First-principles data

## ruthenium monoaluminide (Pm-3m), vacancy-mediated migration of lithium, on Ru's site, paired with a vacancy of Ru
r²SCAN results
remark: not checked against measurements
vacancy–solute binding energy, positive for attraction: 0.29 eV